Calculated properties

## MnPdAu2 in No. 119
r²SCAN results
R(450 nm): 49 %
R(550 nm): 52 %
R(633 nm): 53 %
R(650 nm): 53 %

## Sc12In3Sn in P4/mmm
r²SCAN results
computed SOC-corrected band gap: 0.00 eV